DFT results

Within PBEsol on HSE06 geometries, a vacancy of Si next to interstitial H in 4H-SiC (space group P63mc) (4H polytype, charge -2, spin 1/2, on the quasi-cubic site of Si, about C1 symmetry, nucleus: Si with 4 C at 1.83 to 1.90 Å, 1.83 Å from the atom with the most spin, the higher in isotropic coupling's size of 2 such) (remark: the isotropic part lacks core polarization) is found to have a ²⁹Si Fermi contact term of 22.0 MHz and an A$_{dip}$(²⁹Si) (A∥ = A$_{iso}$ + 2A_dip) of 0.23 MHz.
WAlB (space group Cmcm) was studied in TASK (remark: not checked against measurements), where its G/A (ballistic) across (111) equals 0.365 ×10¹⁵ S/m² and its orientation-averaged ballistic conductance per unit area equals 0.316 ×10¹⁵ S/m².